* SnCd<sub>6</sub>Si<sub>5</sub>P<sub>9</sub>As<sub>3</sub> (P1), close pair: DFT-HSE06 lattice constant a 10.61 Å, lattice constant b 10.60 Å, lattice constant c 11.62 Å, shortest distance between the two Sn atoms 4.072 Å
* AlPd<sub>4</sub>Sc<sub>5</sub>(110) (P4/mmm), 4.6 Å film: DFT-HSE06 (remark: doubtful: it includes the strain energy of another functional's geometry) surface energy 1.27 J/m²
* PtMo(110) (Pmma), 4.6 Å film: DFT-PBEsol surface energy 2.88 J/m²
* ZrAu3 (Pmmn), (100) surface, 7.2 Å film: HISS+SOC work function 4.65 eV
* InAg<sub>2</sub>La<sub>5</sub> (I4/mcm), V<sub>In</sub><sup>×</sup>, 32-atom cell, from the pure elements: DFT-PBEsol formation energy 2.01 eV
* NbTiBa<sub>2</sub>O<sub>6</sub> (Fm-3m): DFT-HSE06 (remark: doubtful) density of states within about 0.4 eV of the Fermi level 0.172 states/eV per atom
* CaO4Cl2 (Ccce), sheet, 2 layers: HISS electron affinity 0.64 eV
* Mo<sub>5</sub>W<sub>7</sub>(100) (C2/m), 13.3 Å film: DFT-r2SCAN mean distance to the nearest neighbour 2.684 Å, distance between the film's outermost nuclei 11.03 Å, shortest distance between two atoms 2.651 Å
* ordered Mg<sub>4.5</sub>Cd<sub>0.5</sub>Au<sub>3</sub> (P1), middle pair: OFR2 (remark: doubtful: it includes the strain energy of another functional's geometry) interaction energy of the pair (negative for attraction) 0.088 eV
* Sc<sub>4</sub>H<sub>11</sub>F (Cm), V<sub>H</sub><sup>×</sup> (site 7 of 11), 32-atom cell: DFT-PBEsol (remark: doubtful: a label or description may not fit the structure that was computed) density of states within about 0.4 eV of the Fermi level 0.139 states/eV per atom
* Cu<sub>5</sub>Ni<sub>2</sub>Pt(100) (I4/mmm), 3.6 Å film: DFT-HSE06 computed band gap 0.00 eV
* VTiSi (P4/nmm): LAK density of states within about 0.4 eV of the Fermi level 0.519 states/eV per atom
* Sn<sub>2</sub>RuLa<sub>5</sub>(010) (Pbam), 12.5 Å film: DFT-HSE06 density of states within about 0.2 eV of the Fermi level 0.808 states/eV per atom
* AlNi<sub>4</sub>Fe(100) (C2/m), 15.2 Å film: DFT-r2SCAN computed band gap 0.00 eV
* ZrAu2Al (Fm-3m), (110) surface, 9.3 Å film: DFT-HSE06 (remark: doubtful: it includes the strain energy of another functional's geometry) surface energy 1.41 J/m²
* VLa<sub>2</sub>MgO<sub>6</sub> (R-3): r2SCAN+rVV10 largest spin moment on one atom 0.934 μB
* AlCuZr(10-10) (P-62m), 22.7 Å film: DFT-r2SCAN computed band gap 0.00 eV
* ordered CdSe<sub>0.75</sub>Te<sub>0.25</sub> (Pm), Cl<sub>Se</sub> (site 3 of 3), 1 in 12: MACE-MPA-0 (machine-learned potential) substitution energy -0.10 eV
* Pd5ZnBi (P4/mmm): DFT-r2SCAN lattice constant a 3.947 Å, lattice constant c 7.660 Å
* strontium selenite (SrSeO<sub>3</sub>) (Pnma), (100) surface, 6.2 Å film: DFT-PBEsol electron affinity 1.18 eV
* Pd4Pt4Si3Ge (I4mm): DFT-HSE06 volume 15.1 Å³ per atom
* SnGe5Te6 (Pm), neutral Te vacancy (site 3 of 4), 24-atom cell, from the pure elements: DFT-PBEsol formation energy 1.85 eV
* ordered Cd<sub>0.8</sub>Zn<sub>0.2</sub>Te(100) (I-4), 15.2 Å film: DFT-PBEsol ionization potential 5.15 eV
* Sn<sub>6</sub>Sb<sub>2</sub>TeSe<sub>3</sub> (P-1), P<sub>Se</sub> (site 2 of 2), 1 in 9: r2SCAN+rVV10+SOC (remark: doubtful: it includes the strain energy of another functional's geometry) substitution energy 0.91 eV
* Sn<sub>2</sub>FeNb<sub>6</sub> (P31m), Sn<sub>Nb</sub><sup>×</sup> (14-fold site), 27-atom cell: DFT-PBEsol density of states within about 0.4 eV of the Fermi level 0.755 states/eV per atom
* Zn<sub>2</sub>CdMgO<sub>4</sub>(100) (I-4m2), 4.4 Å film: HSEsol computed smallest direct gap 2.909 eV
* Ti4SnTe8 (R-3m), neutral Ti vacancy (site 2 of 2), 26-atom cell, from the pure elements: SevenNet-0 (machine-learned potential) formation energy 2.44 eV
* Ag<sub>8</sub>Mn (I4/mmm): DFT-r2SCAN (remark: doubtful: it includes the strain energy of another functional's geometry) formation energy 0.03 eV per atom
* InCu<sub>2</sub>Ca(001) (Pmma), 14.3 Å film: MGGAC density of states within about 0.2 eV of the Fermi level 0.500 states/eV per atom
* ordered PbS<sub>0.5</sub>Te<sub>0.5</sub>(001) (C2/m), 7.2 Å film: DFT (LDA) ionization potential 4.28 eV
* BaAg2Al (P63/mmc): HSE03+SOC computed band gap 0.00 eV
* WTaSe<sub>3</sub>Te (Imm2), Cu<sub>i</sub><sup>×</sup>, 24-atom cell: SOGGA11 density of states within about 0.4 eV of the Fermi level 0.267 states/eV per atom